| formula | system | functional | remark | result |
|---|---|---|---|---|
| CH2CHCH2(ads) → CH2CHCH(ads) + H(ads) on TiN(100) with mixed N/Ti termination | - | rev-vdW-DF2 | this method missed its lab check | reaction barrier measured from the adsorbed reactant 1.94 eV |
| amorphous indium zinc oxide with an atomic In:Zn ratio of 5:1 | O atom (neighbours In at 2.06 Å (which has 4 O), In at 2.13 Å (6 O), In at 2.13 Å (6 O), In at 2.46 Å (6 O)), pristine, quenched model 5, 1 eV broadening, energies calibrated against the measured ZnO peak | LAK with a full core hole on r²SCAN geometries | not checked against measurements; a learned potential made the glass | O K-edge XAS peak cross-section (1st of 2 peaks) 0.85 Mb; O K-edge XAS intensity at the top of peak 2 of 2 (as a cross section) 0.82 Mb |